Simulation summary

r²SCAN molecular dynamics run on fluorinated monoclinic HfO2(001), with 7.6 bridging F per nm², then modified (added HF: 0.9 per nm²), recoil ejection of F from the surface, kick along the outward normal to the F atom, which has 1 F-Hf bond to the surface and is outermost, 1.06 nm² cell at 0 K, one trajectory after a recoil of 8.155 eV (remark: the fragment may still share charge with the slab where its flight was stopped) finished: kinetic energy of the F along the normal (at 6.09 fs) = 6.87 eV, kinetic energy of the F along the normal (at 12.93 fs) = 5.22 eV, kinetic energy of the F along the normal (at 19.37 fs) = 4.14 eV, kinetic energy of the F along the normal (at 28.06 fs) = 3.20 eV, kinetic energy of the F along the normal (at 37.06 fs) = 2.62 eV, kinetic energy of the F along the normal (at 47.56 fs) = 2.27 eV